crystal; symmetry; method; remark; result
SnPt2Se6; C2/m, #12; r2SCAN+rVV10; -; "upper limit of the phonon spectrum 240 cm^-1; phonon band center 159 cm^-1; Debye temperature θD from the average phonon frequency 305 K; max. phononic bandgap width 0 cm^-1; ZPVE 29.6 meV atom⁻¹; specific heat cv at 298 K 0.216 J/g·K"
NiN3O9; Ima2, #46; r2SCAN+U; may be too low, without LO-TO splitting; upper limit of the phonon spectrum 1502 cm^-1
Sm2Ta2O7Cl2; C2/m; r²SCAN; -; "upper limit of the phonon spectrum 938 cm^-1; frequency of the uppermost LO branch as q → 0 916 cm^-1; phonon band center 317 cm^-1; Debye temperature θD from the average phonon frequency 607 K; max. phononic bandgap width 0 cm^-1; ZPVE 58.9 meV atom⁻¹"
defect chalcopyrite Ga2MnSe4; -; r²SCAN; -; "upper limit of the phonon spectrum 268 cm^-1; frequency of the uppermost LO branch as q → 0 268 cm^-1; phonon band center 158 cm^-1; Debye temperature θD from the average phonon frequency 303 K; max. phononic bandgap width 7 cm^-1; ZPVE 29.3 meV atom⁻¹"
In2Rb2As2O; C2/m, #12; r2SCAN+rVV10; -; "upper limit of the phonon spectrum 661 cm^-1; frequency of the uppermost LO branch as q → 0 661 cm^-1; phonon band center 143 cm^-1; Debye temperature θD from the average phonon frequency 274 K; max. phononic bandgap width 356 cm^-1; ZPVE 26.6 meV atom⁻¹"
ordered Sn0.25Ge0.75Te; Pmmm, #47; r2SCAN+rVV10; may be too low, without LO-TO splitting; upper limit of the phonon spectrum 162 cm^-1
TiBi2O5; Cmc2_1, #36; r²SCAN; -; "upper limit of the phonon spectrum 879 cm^-1; frequency of the uppermost LO branch as q → 0 872 cm^-1; phonon band center 306 cm^-1; Debye temperature θD from the average phonon frequency 587 K; max. phononic bandgap width 86 cm^-1; ZPVE 56.9 meV atom⁻¹"
In5CuTe8; P-42m, #111; r2SCAN+rVV10; -; "upper limit of the phonon spectrum 191 cm^-1; phonon band center 108 cm^-1; Debye temperature θD from the average phonon frequency 206 K; max. phononic bandgap width 9 cm^-1; ZPVE 20.0 meV atom⁻¹; specific heat cv at 298 K 0.205 J/g·K"
Rb3MnCl5; I4/mcm; r2SCAN+U+rVV10; -; "upper limit of the phonon spectrum 337 cm^-1; frequency of the uppermost LO branch as q → 0 337 cm^-1; phonon band center 117 cm^-1; Debye temperature θD from the average phonon frequency 225 K; max. phononic bandgap width 121 cm^-1; ZPVE 21.8 meV atom⁻¹"
CsLa2CuTeS3; Cmcm; r2SCAN+rVV10; -; "upper limit of the phonon spectrum 336 cm^-1; frequency of the uppermost LO branch as q → 0 336 cm^-1; phonon band center 141 cm^-1; Debye temperature θD from the average phonon frequency 270 K; max. phononic bandgap width 9 cm^-1; ZPVE 26.2 meV atom⁻¹"
ordered Sn0.25Ge0.75S; Pm, #6; r2SCAN+rVV10; -; "upper limit of the phonon spectrum 334 cm^-1; frequency of the uppermost LO branch as q → 0 334 cm^-1; phonon band center 172 cm^-1; Debye temperature θD from the average phonon frequency 330 K; max. phononic bandgap width 45 cm^-1; ZPVE 32.0 meV atom⁻¹"
Cu2BaS2; Pnma, #62; r²SCAN; -; "upper limit of the phonon spectrum 300 cm^-1; phonon band center 152 cm^-1; Debye temperature θD from the average phonon frequency 291 K; max. phononic bandgap width 18 cm^-1; ZPVE 28.2 meV atom⁻¹; specific heat cv at 298 K 0.359 J/g·K"
4H-RuBaO3; P6_3/mmc, #194; r²SCAN; may be too low, without LO-TO splitting; upper limit of the phonon spectrum 621 cm^-1
CuScSe2; C2/m; r²SCAN; -; "upper limit of the phonon spectrum 296 cm^-1; frequency of the uppermost LO branch as q → 0 293 cm^-1; phonon band center 152 cm^-1; Debye temperature θD from the average phonon frequency 292 K; max. phononic bandgap width 0 cm^-1; ZPVE 28.3 meV atom⁻¹"
LiHSeO3; P2_12_12_1, #19; r²SCAN; -; "upper limit of the phonon spectrum 2968 cm^-1; frequency of the uppermost LO branch as q → 0 2968 cm^-1; phonon band center 589 cm^-1; Debye temperature θD from the average phonon frequency 1130 K; max. phononic bandgap width 1503 cm^-1; ZPVE 109.5 meV atom⁻¹"
ZrCaO3; R3c, #161; r²SCAN; -; "upper limit of the phonon spectrum 769 cm^-1; phonon band center 330 cm^-1; Debye temperature θD from the average phonon frequency 634 K; max. phononic bandgap width 154 cm^-1; ZPVE 61.4 meV atom⁻¹; specific heat cv at 298 K 0.554 J/g·K"